Simulation summary

V3BaO8 (space group C2/m), +2% biaxial strain in the (001) plane by DFT (PBEsol) → net moment 0.1 μB per atom
zinc-blende MnTe, +1.5% biaxial strain in the (111) plane, other dimensions held by r2SCAN meta-GGA → net moment 2.5 μB per atom